crystal & symmetry & system & functional & remark & result \\
\hline
intermetallic PtNi7 & P-6m2, no. 187 & +1% uniaxial deformation along [11-20] & HSE06 & doubtful: the cell isn't fully relaxed & electronic density of states near the Fermi level (within about 0.2 eV) 0.274 states/eV per atom; spin polarization around the Fermi energy -24.25 %; maximum spin magnetic moment on a single atom 1.107 μB; ΔE vs. the undeformed cell -24.45 meV per atom; uniaxial normal stress (compression negative) 1.422 GPa \\
La2Au6Tl & P-3m1 & on the lattice of La2Au6Al & HSE06 & - & electronic density of states near the Fermi level (within about 0.2 eV) 0.356 states/eV per atom; modulus of rigidity (Hill average) 19.69 GPa; Hill-averaged Young's modulus 55.90 GPa; elastic stiffness constant C11 132.7 GPa; elastic stiffness constant C12 95.99 GPa; elastic stiffness constant C13 111.2 GPa \\
intermetallic Fe3Al5 & P4/mmm, no. 123 & - & r²SCAN & doubtful: the average over energy may be far from the value at the Fermi level itself, and can even change the other way & electronic density of states near the Fermi level (within about 0.2 eV) 0.538 states/eV per atom \\
titanium indium nitride (Ti7InN2) & Fm-3m, no. 225 & - & HSE06 & - & electronic density of states near the Fermi level (within about 0.2 eV) 0.882 states/eV per atom \\